DFT results

HSE06 hybrid DFT gives the (100) surface of BaFeP (P4/nmm) (17.1 Å film) a density of states within about 0.2 eV of the Fermi level of 0.522 states/eV per atom.

DFT (PBEsol) predicts that a (001) thin film of Ni2AuCu8 (about 11 Å thick (on the ordered crystal's own axes), with Ag for the outermost Cu) has a mean distance to the nearest neighbour of 2.467 Å, a height between the outermost atoms of 10.99 Å and a distance from a replaced site to the nearest atom of the rest of the film of 2.646 Å.

SevenNet-l3i5 (machine-learned potential) predicts that NbWGe2Si2 (C2/m) has a volume of 15 Å³/atom.

revPBE0 predicts that Ba3SSe2 (C2/c) has a theoretical widest gap near the Fermi level of 3.729 eV and a theoretical gap between filled and empty levels of 3.729 eV.